Computed values

monoclinic ZrO2, V_O–Ta_Zr complex, charge 0, spin 1/2, on the O site with 4 Zr at a mean 2.21 Å, about C1 symmetry, nucleus: Zr with 6 O at 2.04 to 2.31 Å, 3.32 Å from the atom with the most spin / DD-PBE0 on HSE06 geometries (remark: hardly checked against measurements for such a metal; the isotropic part lacks core polarization) / axial hyperfine parameter b of ⁹¹Zr (defined by A∥ = a + 2b) 2.18 MHz